Calculated properties

According to PET-OMAD-S (machine-learned potential), Pb3Sn2SeTe4 in R3m has an incompressibility of 42 GPa.

According to SevenNet-0+D3(BJ) (machine-learned potential), Ca2In4S5O3 in Cm, monoclinic has an incompressibility of 74 GPa.